Simulation summary

LDA run on trigonal In1 N2 Sc1 (P-3m1), P-3m1-ordered, unlike-pair fraction 25% (remark: doubtful: it includes the strain energy of another functional's geometry) finished: ΔE relative to the P-3m1 ordered structure (50% unlike pairs) = -9.399 meV per atom